RPBE-D3//r2SCAN+rVV10 predicts that tBuNH2 adsorbed on Si(100)-(2×1), with one OH and one H on each dimer, and every OH on the same side of the row (coverage 0.85 per nm², intact) (remark: not checked against measurements) has an E_slab+ads − E_slab − E_ads,free of -0.87 eV. ωB97M-V/SMD//B3LYP-D4 gives the second transition state in the aqueous cleavage of the Al-O bond of Al(OH)2(H2O)-OSi(OH)3 (a cluster model of a silicate of Al) by NH3 (3 further explicit waters, etchant at 1 mol/L, a path on which the metal first binds the new group; at this point: 2 H transfers) a Wiberg bond order (WBO) of the aluminum–oxygen bond to the leaving group of 0.38, an IAO atomic charge at the Al centre of 1.46 e and an intrinsic atomic orbital (IAO) charge of the departing oxygen of -0.98 e. optB88-vdW//r2SCAN+rVV10 predicts that the reaction O-H* + RuCp2 → O-Ru(C5H5)* + CpH (RuCp2 = bis(cyclopentadienyl)ruthenium) on a-WO₃ surface (4.1 OH nm⁻²) representing the native oxide of tungsten (1.46 nm² cell) (remark: r2SCAN+rVV10 missed its lab check on barriers; an approximate top, which may be no true saddle; one patch of a glass that a learned potential made) has a barrier height measured from the adsorbed state of 1.13 eV and a saddle-point energy relative to the isolated reactants of 0.00 eV. B2GP-PLYP-D3(BJ)//ωB97X-D3(BJ) predicts that the gas-phase dissociative electron attachment e⁻ + WO2(OH) → WO2 + OH⁻ (remark: not checked against measurements) has a thermodynamic threshold (T = 0 K) of 3.59 eV. harmonic transition-state theory on rev-vdW-DF2 gives the reaction IrO(CH2CHCH2)* → IrO* + CH2CHCH2* on Ir(111) (remark: this method missed its lab check on barriers) a lg(k_fwd/s⁻¹) at 200 °C of 8.5, a lg(k_fwd/s⁻¹) at 300 °C of 9.2, a lg(k_fwd/s⁻¹) at 400 °C of 9.8 and a log10 of the reverse reaction rate per site in s⁻¹ at unit coverages and 300 °C of 3.4. CCSD(T)//ωB97X-D3(BJ) gives the gas-phase ion-pair formation e⁻ + SeH(NMe2) → SeH⁻ + NMe2⁺ + e⁻ (remark: not checked against measurements; a ground state's spin is unsure; the ion is taken intact, though it has a lower isomer) a thermodynamic threshold (T = 0 K) of 8.87 eV. RPBE//rev-vdW-DF2 predicts that CCCHCHCCC* on Ru(0001) (remark: the same calculation in rev-vdW-DF2 missed its lab check) has a reaction energy of formation from gaseous CH₄ and gaseous H₂ of 10.51 eV. r2SCAN+rVV10 gives bis(dimethylamino)dimethylsilane adsorbed on pristine TiN(100) (1.16 nm² cell) a closest approach of the molecule's N to any surface Ti atom of 2.50 Å, a max. Δd/d0 of the molecule's Si-N bonds on adsorption of 4 % and a net Bader charge on the adsorbed molecule of -0.07 e. rev-vdW-DF2 predicts that adsorbed Pt atom (Pt_ad) on free-standing monolayer 1T-SnS₂ (remark: such values missed their lab check) has a (2+/+) level relative to the valence band maximum of -0.35 eV, a (2+/+) level's depth below the conduction band minimum of 1.83 eV, a (+2/+1) charge transition level relative to the vacuum level of -7.29 eV, a (+/0) level relative to the valence band maximum of 0.49 eV, a (+/0) level's depth below the conduction band minimum of 0.99 eV and a (+1/0) charge transition level relative to the vacuum level of -6.45 eV. GGA-PBEsol predicts that tetragonal (P42/nmc) ZrO2 with Er on 6.25% of the cation sites and compensating vacancies on 1.56% of the O sites (clamped to the polar phase's (111) plane at 0% biaxial strain, in its own lowest orientation, one quasi-random Zr30Er2O63 cell) (remark: not checked against measurements) has an average ion-clamped dielectric constant ε∞ of 5.50. one-shot HSE06 on r2SCAN+rVV10 orbitals and geometries predicts that an unsupported (001) nanosheet comprising 6 cationic layers of antipolar Pbca-Hf₀.₅Zr₀.₅O₂ (indexed on a 10.0 × 5.2 × 5.1 Å cell, Hf and Zr in alternate planes, at +3% biaxial strain, bare) (remark: this method missed its lab check; the k-mesh can miss a band edge) has an E_vac − E_VBM(bulk) averaged over both surfaces of 8.93 eV. r²SCAN predicts that the tungsten-carbon pair (W_Hf–C_O) in monoclinic HfO₂ (P2₁/c) (charge -1, at a 4-fold site of O, C1 symmetry) has a d(C–W) at the defect of 1.857 Å and a total magnetic moment (spin contribution) of 1 Bohr magnetons. GGA-PBEsol predicts that Sr-site co-doped Ruddlesden-Popper Sr₃Ti₂O₇ (2 La + 2 Na per 2-formula-unit cell) (lowest arrangement found, stress-free, space group Cc, the ideal Ruddlesden-Popper cell's axes a ≤ b) (remark: not checked against measurements; includes local shifts around the defects) has an average Ti polar off-centering along a of 0.007 Å, a mean Ti polar displacement along the b axis of 0.007 Å and an avg. Ti polar shift ∥ c of 0.101 Å. PBEsol + Boltzmann transport with a constant mean free path predicts that Ba3Hg10In (Immm) (r2SCAN structure, axes a < b < c) (remark: the same calculation in r2SCAN missed its lab check; a component's sign depends on the scattering that is assumed) has a low-field ordinary Hall constant at 295 K for a field applied along the a direction (positive if hole-like) of 0.847 ×10⁻¹⁰ m³/C, an ordinary Hall coefficient R0 at 295 K in a weak field parallel to b (negative for electron-like carriers) of 1.69 ×10⁻¹⁰ m³/C, an ordinary weak-field Hall coefficient at 295 K with the field along the c axis (negative for electron-like carriers) of -2.60 ×10⁻¹⁰ m³/C and a direction-averaged ordinary low-field Hall coefficient RH at 295 K (negative for electrons) of -0.023 ×10⁻¹⁰ m³/C. HSE06 (partly with r2SCAN force constants) + T-matrix and Boltzmann transport gives Nb on In's site in zinc-blende InP (F-43m) (neutral, 2 unpaired electrons, 1e20 defects/cm³) (remark: the same calculation in r2SCAN missed its lab check; leaves out scattering by the defect's spin or reorientation; from a small supercell, whose images affect the defect strongly) a mean inverse phonon lifetime at 0.5 THz from the defect mass difference alone of 0.0017 ns⁻¹, a mean inverse phonon lifetime at 1 THz from the defect mass difference alone of 0.035 ns⁻¹, a mean inverse phonon lifetime at 1.5 THz from the defect mass difference alone of 0.32 ns⁻¹, a mean inverse phonon lifetime at 2 THz from the defect mass difference alone of 2.6 ns⁻¹ and a mean inverse phonon lifetime at 3 THz from the defect mass difference alone of 8.3 ns⁻¹. HSE06 on r2SCAN geometries gives an O atom (bonded to 1 In, 1 Ga and 2 Zn; 2.47 Å from the defect) at interstitial H (charge -1; as H on metal; nearest metals Zn at 1.6 Å, Zn at 1.7 Å, In at 3.2 Å, In at 3.4 Å and Zn at 3.4 Å) in low-density a-InGaZnO₄ (ρ = 5.53 g/cm³) (remark: such values missed their lab check; a learned potential made the glass; usually not the lowest form at this charge) an oxygen-17 quadrupolar coupling C_Q of 3.08 MHz. HSE06 ΔSCF gives an In atom (bonded to 5 O at 2.08 to 2.20 Å; 2.2 Å from the defect's centre; 2.4 Å into the amorphous In3GaZn2O8 from the interface) at an O vacancy (charge 0; 1.6 Å into the amorphous In3GaZn2O8 from the interface) in a stack of a-HfO₂-coated a-In₃GaZn₂O₈ (remark: atoms' shifts narrowly missed their lab check; one small model of the interface) a XPS binding-energy shift of In 3d from the same atom's defect-free value of -0.21 eV. harmonic transition-state theory on RPBE//rev-vdW-DF2 gives Al(C₂H₅)₃Br(ads) → Al(C₂H₅)₂Br(ads) + C₂H₅(ads) on Al₃Ta(110) with Al termination (remark: only an estimate, as no saddle converged) a lg(k_fwd/s⁻¹) at 200 °C of 8.2, a lg(k_fwd/s⁻¹) at 300 °C of 9.1, a lg(k_fwd/s⁻¹) at 400 °C of 9.7 and a log10 of the reverse reaction rate per site in s⁻¹ at unit coverages and 300 °C of 6.1. HSE06 on r2SCAN+rVV10 geometries predicts that aluminum- and fluorine-doped tetragonal HfO₂ (space group P42/nmc) with Al on 3.12% of the cation sites and F on 1.56% of the anion sites (stress-free, one quasi-random Hf31AlO63F cell) (remark: not checked against measurements; the tetragonal cell is distorted, and is tetragonal only on average) has an E_HOMO − E_HOMO(polar Pca2_1 phase), anion-aligned of -0.06 eV and a CBO with respect to the polar Pca21 phase, aligned at the anions of 0.05 eV. ωB97X-D3(BJ) predicts that gaseous MoS3⁻ (doublet, anion of: molybdenum trisulfide) has a stockholder (Hirshfeld) charge on Mo of 0.36 e, a Hirshfeld partial charge on each sulfur atom of -0.45 e, a Hirshfeld spin population on the Mo atom of 1.09 and a Hirshfeld ρs per S atom of -0.03. DD-r2SCAN predicts that the vacancy-sodium pair (V_O–Na_Mg) in periclase (MgO) (in its lowest form at each charge) (remark: not checked against measurements) has a lowest of the three principal elastic dipole components, charge +1, Fermi level pinned to the VBM (positive = lattice dilation) of 5.4 eV, an intermediate principal value of the elastic dipole tensor (positive = expansive) for charge state +1, Fermi level at the VBM of 10.4 eV and a maximum principal elastic dipole, charge +1, EF − E_VBM = 0 (positive for expansion) of 10.4 eV. rev-vdW-DF2 predicts that the surface reaction SiH₄_ads → SiH₃_ads + H_ads on Mo(110) with 7.1 × 10¹⁴ cm⁻² of preadsorbed F (1.12 nm² cell) (remark: the layer rearranges into a higher form than its reference, and a lower one may exist) has a dTS(Si-H), breaking bond of 1.91 Å, a magnitude of the TS imaginary frequency with the slab atoms held fixed of 297 cm-1, a transition-state net Bader charge of the adsorbate of -0.64 e and a zero-point energy contribution to the forward activation barrier of -0.03 eV. r2SCAN+rVV10//rev-vdW-DF2 gives the reaction Si2Cl6* → 2 SiCl3* on Si-terminated C49-TiSi2(021) (axes a < c < b) (remark: the same calculation in rev-vdW-DF2 missed its lab check; only an estimate, as no saddle converged; further bonds break past the saddle) an activation barrier relative to the adsorbed reactant of 0.84 eV and an ETS − E(gas-phase reactant) of 0.35 eV. r2SCAN+rVV10//rev-vdW-DF2 gives the reaction cyclo[C(CH2CH3)(SiH2)CHCHCHCH]* → cyclo[C(CH2CH3)(SiH)CHCHCHCH]* + H* on Ni/Si-terminated NiSi(010) (axes b < a < c) (remark: not checked against measurements) a reaction energy for separately adsorbed reactants and products of -0.33 eV. HSE06+rVV10 on r2SCAN+rVV10 geometries predicts that one Ag atom on free-standing pristine monolayer 1H-WSe2, at 2% biaxial tension (where it lands, in a periodic sheet of 81 atoms) has a top filled electronic level, measured from the vacuum level on the side where the atom sits of -4.32 eV and an absolute LUMO level on the vacuum scale, atom side of -3.80 eV. transition-state theory on r2SCAN+rVV10 gives the reaction Hf(MeCp)2Me(OMe) → C14H19HfO* + H* (by C-H scission; Hf(MeCp)2Me(OMe) = methoxo(methyl)bis(methylcyclopentadienyl)hafnium) at a full inhibitor layer of butanal (bound by butanal → C4H7O* + ½ H2; 4.0 per nm²) on bare W(110) slab (1.48 nm² cell, gas at 10 Pa) (remark: not checked against measurements; a product has no bond to the surface, and might desorb; assumes that the H is carried off; with estimated vibrations) a log10 of the net turnover frequency in s⁻¹ at 150 °C, neglecting competing reactions of -16.3, a log10 of the net turnover frequency in s⁻¹ at 250 °C, neglecting competing reactions of -14.0 and a log10 of the net turnover frequency in s⁻¹ at 350 °C, neglecting competing reactions of -12.4. transition-state theory with Eckart tunneling on CCSD(T)//ωB97X-D3(BJ) (ωB97X-V for some structures) predicts that the gas-phase ligand-exchange reaction MoOF₄ + Si₂H₆ → MoH(O)F₃ + SiH₃SiH₂F (remark: not checked against measurements; its basis overbinds saddles with such heavy atoms, so the barrier is probably too low) has a log10 k at 100 °C (high-pressure limit, k in cm³ molecule⁻¹ s⁻¹) of -24.6, a log10 k at 200 °C (high-pressure limit, k in cm³ molecule⁻¹ s⁻¹) of -22.4, a log10 k at 300 °C (high-pressure limit, k in cm³ molecule⁻¹ s⁻¹) of -20.9 and a log10 k at 400 °C (high-pressure limit, k in cm³ molecule⁻¹ s⁻¹) of -19.8. DD-PBE0 on HSE06 geometries predicts that a nitrogen interstitial defect (Nᵢ) in beta-Ga₂O₃ (charge +1, spin 1, about Cs symmetry, nucleus: Ga with 5 O at 1.91 to 2.09 Å and 1 N at 2.04 Å, 2.04 Å from the atom with the most spin, mean of 2 alike) (remark: the isotropic part lacks core polarization) has an isotropic hyperfine parameter a(⁶⁹Ga) of 69.2 MHz and a ⁶⁹Ga anisotropic hyperfine parameter b (A∥ = a + 2b) of 9.98 MHz. HSE06 on r2SCAN geometries gives an O atom (bonded to 2 In and 1 Zn; 2.53 Å from the defect) at interstitial H (charge -1; as H on metal; nearest metals In at 1.9 Å, In at 2.0 Å, In at 2.2 Å, Zn at 2.9 Å and Ga at 3.2 Å) in amorphous oxide with a metal composition of In:Ga:Zn = 2:2:1 (remark: such values missed their lab check; a learned potential made the glass; usually not the lowest form at this charge) an oxygen-17 quadrupolar coupling C_Q of 5.56 MHz. rev-vdW-DF2//r2SCAN+rVV10 predicts that the reaction [C4H10O2Si]H* + Ru(EtCp)2 → [C4H10O2Si]Ru(EtCp)* + EtCpH (Ru(EtCp)2 = bis(ethylcyclopentadienyl)ruthenium) at a full inhibitor layer of butyltrihydroxysilane (bound by Si(nBu)(OH)3 + H* → SiC4H11O2* + H2O; 2.8 per nm²) on amorphous SiO2 with 4.1 OH per nm² (1.45 nm² cell) (remark: not checked against measurements; one patch of a glass that a learned potential made; the slab has a lower form) has a saddle-point energy relative to the isolated reactants of 1.14 eV, a barrier height measured from the adsorbed state of 1.91 eV, a reaction energy to the adsorbed products, relative to the separated reactants of 0.27 eV and a reaction energy including product desorption, relative to the separated reactants of 1.86 eV. ωB97M-V//ωB97X-D3(BJ) gives gaseous Ni(CO)3(py) (name: tricarbonyl(pyridine)nickel) a Ni 3d contribution to the hole orbital after ionisation without geometry relaxation of 75 %, a C 2p contribution to the hole orbital after ionisation without geometry relaxation of 11 %, an O 2p contribution to the hole orbital after ionisation without geometry relaxation of 5 %, a C 2s contribution to the hole orbital after ionisation without geometry relaxation of 5 % and an RMS radius of the orbital vacated by vertical ionization of 1.3 Å. HSE06-D3(BJ)//r2SCAN+rVV10 gives the reaction Cl* + H* → HCl(g) (recombinative desorption) at the two atoms of one dimer (Si-Cl and C-H) on otherwise H-covered Si(001) with a (2×1) reconstruction (2.36 nm² cell) (remark: r2SCAN+rVV10 missed its lab check on barriers; a lower path may exist) an activation energy barrier (Ea) of 2.98 eV, a ΔE‡_rev (adsorbed products) of 0.14 eV and an overall barrier height, largest energy difference between any state and a later, higher one, counting desorption of 3.29 eV.